Simulation summary

## IrSb2 (P21/c), (001) surface, 9.1 Å film
r²SCAN results
mean distance to the nearest neighbour: 2.569 Å
distance between the film's outermost nuclei: 7.184 Å
shortest distance between two atoms: 2.528 Å